First-principles data

Compound  Space group  System  Theory  Remark  Result
Ba₂GeNAs(010) surface  No. 11  4.2 Å film  HSE06  -  ionization energy 3.2 eV
cupric molybdate-III  -  -  GGA-PBEsol  not the ground state  spin polarisation near the Fermi level -15.15 %; largest spin moment on one atom 0.540 μB
MgCdZn3Te5  Imm2  Br substituting for Te (site 4 of 5), 20% Br  r²SCAN+D4  -  theoretical widest gap near the Fermi level 1.385 eV; theoretical gap between filled and empty levels 0.000 eV
Zr4Bi3  I-43d  neutral Zr vacancy, 28-atom cell  r²SCAN+SOC  -  density of states within about 0.4 eV of the Fermi level 0.722 states/eV per atom
ZrSnSSe₃  No. 31  atomically thin sheet, 1 layer  rev-vdW-DF2  -  formation energy -0.8 eV per atom
CeCoGe₃(100) surface  No. 107  8.5 Å film  optPBE-vdW  doubtful: it includes the strain energy of another functional's geometry  surface energy 1.0 J/m²
BaPt₂P₂  No. 139  neutral Pᵢ, 25-atom cell  LDA  -  density of states within about 0.4 eV of the Fermi level 0.393 states/eV per atom
FeCo₂Ni₂  No. 107  -  PET-OMat-S (machine-learned potential)  -  bulk modulus 167 GPa